Mg3Zn2 (space group P-3m1, trigonal) was studied in DFT-r2SCAN, where its DOS within ~0.2 eV of EF equals 0.196 states/eV per atom, its unscreened plasma energy averaged over polarisation directions equals 5.263 eV, its intraband plasma frequency ωp (E ∥ ab) equals 5.571 eV, its Drude plasma energy ħω_p along the c axis equals 4.584 eV, its direction-averaged ρλ equals 18.20 10⁻¹⁶ Ω m² and its basal-plane ρλ equals 16.29 10⁻¹⁶ Ω m². YScGa2N4 (space group P4/mmm, tetragonal) (using the YScIn2N4 cell parameters) was studied in vdW-DF3-opt1, where its DOS within ~0.2 eV of EF equals 0.147 states/eV per atom. Co2RuAl3 (space group P4/mmm, tetragonal) was studied in DFT-PBEsol, where its DOS within ~0.2 eV of EF equals 0.454 states/eV per atom. dizirconium carbide (Zr2C) (space group P-3m1, trigonal) was studied in r2SCAN+SOC, where its DOS within ~0.2 eV of EF equals 0.605 states/eV per atom. Within OFR2, PdAuIn2 (space group Fm-3m, cubic) is found to have a DOS within ~0.2 eV of EF of 0.250 states/eV per atom and an average vF of 11.35 10⁵ m/s. ScZrRuPt (space group F-43m, cubic) (under biaxial strain of +2% in the (001) plane, other dimensions fixed) was studied in DFT-r2SCAN, where its DOS within ~0.2 eV of EF equals 0.697 states/eV per atom, its average vF equals 4.570 10⁵ m/s, its strain energy equals 14.07 meV atom⁻¹ and its avg. in-plane stress (+ = tension) equals 6.138 GPa. niobium diboride (NbB2) (space group R-3m, rhombohedral) was studied in DFT (LDA), where its DOS within ~0.2 eV of EF equals 0.548 states/eV per atom and its average vF equals 4.629 10⁵ m/s. Within DFT-PBEsol, Sn3Pb3Si2 (space group P3m1, trigonal) (under biaxial strain of -0.5% in the (0001) plane) is found to have a DOS within ~0.2 eV of EF of 0.249 states/eV per atom, a strain energy of 0.328 meV atom⁻¹ and an avg. in-plane stress (+ = tension) of -0.345 GPa. ZrCoNiZn (space group F-43m, cubic) was studied in DFT-PBEsol, where its DOS within ~0.2 eV of EF equals 0.828 states/eV per atom, its average vF equals 3.164 10⁵ m/s, its elastic tensor component C11 equals 166.8 GPa, its elastic tensor component C12 equals 172.2 GPa and its elastic tensor component C44 equals 74.13 GPa. Within r2SCAN+rVV10, IrNiCuAl3 (space group P4mm, tetragonal) is found to have a DOS within ~0.2 eV of EF of 0.206 states/eV per atom, an unscreened plasma energy averaged over polarisation directions of 4.543 eV, an intraband plasma frequency ωp (E ∥ ab) of 5.073 eV, a Drude plasma energy ħω_p along the c axis of 3.234 eV, a direction-averaged ρλ of 18.25 10⁻¹⁶ Ω m² and a basal-plane ρλ of 14.86 10⁻¹⁶ Ω m². Within DFT (LDA), CoAuCu (space group P3m1, trigonal) (under biaxial strain of +2% in the (11-20) plane) is found to have a DOS within ~0.2 eV of EF of 1.066 states/eV per atom, an average vF of 3.098 10⁵ m/s, a spin polarization near the Fermi level of -69.72 % and a max. atomic spin moment ms of 1.662 Bohr magnetons. Within HISS+SOC, Ir3Ni3Ge2Si (space group P-62m, hexagonal) is found to have a DOS within ~0.2 eV of EF of 0.352 states/eV per atom. AgCu2I4 (space group P-42m, tetragonal) (under biaxial strain of +2.4% in the (001) plane) was studied in optPBE-vdW (remark: doubtful: the average over energy may be far from the value at the Fermi level itself, and can even change the other way), where its DOS within ~0.2 eV of EF equals 0.809 states/eV per atom. Within DFT-PBEsol, Ti4WRu (space group P4/mmm, tetragonal) is found to have a DOS within ~0.2 eV of EF of 1.455 states/eV per atom, an unscreened plasma energy averaged over polarisation directions of 4.712 eV, an intraband plasma frequency ωp (E ∥ ab) of 5.246 eV, a Drude plasma energy ħω_p along the c axis of 3.400 eV, a direction-averaged ρλ of 7.114 10⁻¹⁶ Ω m² and a basal-plane ρλ of 5.800 10⁻¹⁶ Ω m². Within SCAN+rVV10, W2VS3Se3 (space group Cm, monoclinic) is found to have a DOS within ~0.2 eV of EF of 0.360 states/eV per atom. CuGeP2 (space group I-42d, tetragonal) (under biaxial strain of +1% in the (001) plane) was studied in r2SCAN+rVV10, where its DOS within ~0.2 eV of EF equals 0.494 states/eV per atom. ZrAgSn (space group F-43m) was studied in PBEsol+SOC, where its DOS within ~0.2 eV of EF equals 0.648 states/eV per atom. Within BLYP, CoPdNi4 (space group Cmmm, orthorhombic) is found to have a DOS within ~0.2 eV of EF of 1.405 states/eV per atom, a spin polarization near the Fermi level of -80.05 % and a max. atomic spin moment ms of 1.794 Bohr magnetons. Within DFT-PBEsol, LaRuCuB2 (space group I-4m2, tetragonal) is found to have a DOS within ~0.2 eV of EF of 0.476 states/eV per atom, an isotropic shear modulus μ (Hill approximation) of 76.06 GPa, a VRH Young's modulus of 191.6 GPa, an elastic tensor component C11 of 255.1 GPa, an elastic tensor component C12 of 112.7 GPa and an elastic tensor component C13 of 84.33 GPa. MoTiSe2Te2 (space group P2/m, monoclinic) was studied in LDA (VWN), where its DOS within ~0.2 eV of EF equals 0.779 states/eV per atom. Al2Ge (space group P6_3/mmc, hexagonal) was studied in HSE06+D3(BJ), where its DOS within ~0.2 eV of EF equals 0.137 states/eV per atom. Within DFT-r2SCAN, SrMgAg5 (space group I-4m2, tetragonal) (-1.5% [001] uniaxial strain) is found to have a DOS within ~0.2 eV of EF of 0.363 states/eV per atom, a strain energy of 1.354 meV atom⁻¹ and a uniaxial normal stress (compression negative) of -1.467 GPa. Within vdW-DF-cx, Pd2InSn (space group P4/mmm, tetragonal) is found to have a DOS within ~0.2 eV of EF of 0.321 states/eV per atom. Within SOGGA11, Ru2PtCuAl2 (space group C2, monoclinic) is found to have a DOS within ~0.2 eV of EF of 0.601 states/eV per atom. CaAu2Ge2 (space group I4/mmm) (on the lattice of CaPd2Ge2) was studied in r2SCAN+SOC, where its DOS within ~0.2 eV of EF equals 0.258 states/eV per atom. NbTiSi4 (space group C2/m, monoclinic) was studied in r2SCAN+SOC, where its DOS within ~0.2 eV of EF equals 0.439 states/eV per atom. ZrTaMo2Ge2 (space group P4mm) was studied in LAK, where its DOS within ~0.2 eV of EF equals 0.644 states/eV per atom. ZrVSn (space group P4/nmm, tetragonal) was studied in HISS+SOC, where its DOS within ~0.2 eV of EF equals 0.358 states/eV per atom. Within DFT-r2SCAN, Pb3Se4 (space group C2/m, monoclinic) (using the Sn3Se4 cell parameters) is found to have a DOS within ~0.2 eV of EF of 0.435 states/eV per atom. Au2AgIn2Sn (space group P-4m2) (-2.25% biaxial strain in the (001) plane, other dimensions held) was studied in DFT (LDA), where its DOS within ~0.2 eV of EF equals 0.334 states/eV per atom. Sc2TiN2 (space group Immm, orthorhombic) (using the Sc2ZrN2 cell parameters) was studied in DFT-r2SCAN, where its DOS within ~0.2 eV of EF equals 0.612 states/eV per atom, its unscreened plasma energy averaged over polarisation directions equals 3.691 eV and its direction-averaged ρλ equals 13.49 10⁻¹⁶ Ω m². Sn2MoS2Se4 (space group P-3m1, trigonal) was studied in DFT-r2SCAN, where its DOS within ~0.2 eV of EF equals 0.223 states/eV per atom, its spin polarization near the Fermi level equals 87.41 % and its max. atomic spin moment ms equals 1.966 Bohr magnetons.